With r2SCAN meta-GGA, we obtain for Ruddlesden-Popper Sr2SnO4 [I4/mmm] (-1.6% biaxial strain in the (110) plane) a cell volume per atom of 14.6 Å³ per atom. With DFT (PBEsol), we obtain for Ruddlesden-Popper Sr2ZrO4 [I4/mmm] (-2.4% uniaxial strain along [001]) a cell volume per atom of 15.0 Å³ per atom.